HSE06 run on pseudobrookite Sc₂TiO₅, (001)-oriented surface, d_slab = 5.0 Å finished: electron affinity = 1.33 eV
TM run on ScZrSe [P4/nmm], (101)-oriented surface, d_slab = 10.4 Å (remark: doubtful: it includes the strain energy of another functional's geometry) finished: surface energy γ = 1.78 J/m^2
PET-OMAD-S (machine-learned potential) run on In5N2PAs2 [R3m] finished: bulk modulus B0 = 72 GPa
optB88-vdW run on ZrTiSn [P31m] finished: mean density of states in a window of roughly ±0.4 eV centred on EF = 0.844 states/eV per atom
r2SCAN+SOC run on BaAuGe [P2₁3], Ge-site Al, 1-in-8 replacement (remark: doubtful: it includes the strain energy of another functional's geometry) finished: substitutional energy = 0.08 eV
MACE-MPA-0+D3(BJ) (machine-learned potential) run on In₂Ga₄Te₃S₃ [Cm] finished: formation enthalpy = -0.43 eV atom⁻¹
HSE06 run on Fe₆BSi₂ [P31m], neutral vacancy on the Fe sublattice (13-fold site), 27 atoms/cell finished: mean density of states in a window of roughly ±0.4 eV centred on EF = 0.284 states/eV per atom, DOS spin polarization near EF = -44.48 %, M_tot per cell = 40.66 μ_B, largest on-site spin moment = 2.707 μ_B
r2SCAN+SOC run on BaSn₂Ge₂ [I4/mmm], neutral vacancy on the Ba sublattice, 25-atom cell, chemical potentials of the pure elements (remark: doubtful: it includes the strain energy of another functional's geometry) finished: ΔEf = 2.85 eV
HSE06 run on Ba₂PdCuAl₆ [R3̄m], neutral Al-on-Cu antisite, 40 atoms/cell finished: mean density of states in a window of roughly ±0.4 eV centred on EF = 0.249 states/eV per atom
PBEsol run on Sc6Zn2CS [C2/m] finished: mean density of states in a window of roughly ±0.4 eV centred on EF = 0.887 states/eV per atom, VRH shear modulus G = 44.06 GPa, modulus of elasticity (Hill average) = 112.3 GPa, highest zone-center phonon frequency of the computed cell = 482.6 cm-1, mixing enthalpy with respect to Cmcm Sc₃ZnC and Cmcm Sc₃ZnS = -1.309 meV per atom, Hill-averaged Poisson ratio = 0.275
r2SCAN run on CdGePAs [I212121] finished: VRH shear modulus G = 34.97 GPa, modulus of elasticity (Hill average) = 89.63 GPa, Hill-averaged Poisson ratio = 0.282, speed of sound (longitudinal, polycrystalline) = 4.761 km s⁻¹, polycrystalline transverse sound velocity = 2.624 km s⁻¹, θD^el = 302.8 K
HSE06 run on BeCd₃S₄ [I4̄2m], Cd-site Hg (site 2 of 2), 1-in-12 replacement finished: calculated largest Eg near the Fermi energy = 2.553 eV, calculated highest occupied to lowest unoccupied eigenvalue gap = 2.553 eV
PBEsol run on Nb₂NiGe₂ [C2/m], (001)-oriented surface, d_slab = 8.2 Å finished: surface energy γ = 2.07 J/m^2
rev-vdW-DF2 run on Ru3RhAl4 [P4/mmm] finished: calculated band gap = 0.00 eV
PBEsol run on Zr₂VC [P6₃/mmc], (101̄0)-oriented surface, d_slab = 11.1 Å (remark: doubtful) finished: electron work function = 3.60 eV
r2SCAN run on Zr₃Nb₂MoN₆ [P6̄m2], Nb-site vanadium, 1-in-8 replacement finished: substitutional energy = 0.80 eV
HSEsol run on Li₂BeGe [Imm2] finished: calculated band gap = 0.60 eV
PBEsol+D3 run on Li₂BaAs₂ [I4/mmm], (100)-oriented surface, d_slab = 13.5 Å finished: electron affinity = 2.63 eV
PBEsol run on Pd7Au [Fm-3m], Ni substituting for Pd (next to 2 Au and 10 Pd), 1 in 28 finished: unit cell dimension a = 7.788 angstrom, average distance from the dopant site to its 12 nearest neighbors = 2.719 angstrom, change in average atomic volume = -0.676 %
r2SCAN run on Au₃CuIn₂Sn₆ [P3̄m1], (101̄0)-oriented surface, d_slab = 11.4 Å finished: mean density of states in a window of roughly ±0.2 eV centred on EF = 0.385 states/eV per atom
r2SCAN run on VTaC₂ [P4mm] finished: mean density of states in a window of roughly ±0.4 eV centred on EF = 0.447 states/eV per atom
r2SCAN run on TeAsCl, neutral vacancy on the Te sublattice in a sheet, 36 atoms/cell finished: calculated largest Eg near the Fermi energy = 1.394 eV, calculated highest occupied to lowest unoccupied eigenvalue gap = 1.394 eV
HSE06 run on Rb₂PdSSe [Imm2] finished: calculated band gap = 2.07 eV
r2SCAN run on ScPd4Ga2Al [R-3m] finished: mean density of states in a window of roughly ±0.2 eV centred on EF = 0.397 states/eV per atom